First-principles data

Task: estimate the HSE result for Cs$_{3}$Au$_{2}$I [Immm] (ε_[001] = -1%, uniaxial).
Answer: calculated smallest direct gap 3.333 eV, energy relative to the unstrained cell 0.139 meV/atom and uniaxial stress, positive in tension -0.082 GPa

Q: What does r²SCAN give for ordered BeHg$_{0.5}$Zn$_{0.5}$Te$_{2}$ [P3m1]?
A: The hole mass (harmonic mean over directions) is 0.303 m_e.

Task: estimate the r²SCAN result for Ca$_{4}$NPSe [Cmcm].
Answer: density 2.964 g/cm³, mean distance to the nearest neighbour 2.526 Å, lattice constant a 6.533 Å, lattice constant b 14.91 Å, lattice constant c 6.539 Å and mean distance from Se to its 9 nearest neighbours 3.180 Å

Task: estimate the HSE result for CaSb$_{2}$SnO$_{6}$ [R3].
Answer: calculated band gap 4.35 eV

Task: estimate the PBEsol+SOC result for CsNaLiTaS$_{4}$ [I$\bar{4}$] (remark: doubtful: it includes the strain energy of another functional's geometry).
Answer: energy of mixing from CsNa2TaS4 and CsLi2TaS4 in the I-42m structure -8.848 meV/atom

Task: estimate the HISS result for Ru2ZrN [Cmmm].
Answer: density of states within about 0.2 eV of the Fermi level 0.490 states/eV per atom

Task: estimate the r²SCAN result for Na$_{2}$AlH$_{5}$ [P4/mmm].
Answer: formation energy -0.22 eV/atom

Q: What does HSE give for AlGa$_{3}$NAs$_{3}$ [Pm]?
A: The volume is 19.4 Å³/atom.